Calculated properties

We ran DFT-HSE06 on F on Te's site in Bi2Te3 (C2/m) (site 4i at 0.43 0 0.14) and found that its (0/1+) defect level above the top of the valence band is 0.54 eV and its (0/1+) defect level below the bottom of the conduction band is 0.00 eV.
We ran r2SCAN with HSE06 band edges on Ti(i) in TiGeO4 (P2_1/c, No. 14) (remark: further charges may be stable) and found that its (3+/4+) defect level above the top of the valence band is 2.73 eV and its (3+/4+) defect level below the bottom of the conduction band is 0.49 eV.